Computed values

When BrO₄Y₃ (Cmcm) is calculated with r2SCAN, the shortest Y–O bond length is 2.17 Å and the shortest Y–Br bond length is 3.21 Å.
We ran HSE06 on SrGeRuO5 (C2/c) and found that its optical dielectric constant is 5.52, its index of refraction is 2.35, its birefringence magnitude is 0.858, its sub-bandgap reflectance is 0.162 and its αel is 14.7 Å³ per formula unit.